Crystal, System, Method, d(N–O) at the defect [Å]
c-diindium trioxide, "Ge–N complex (Ge_In–N_O), q = +3, point group C1", PBEsol at r²SCAN's lattice, 1.343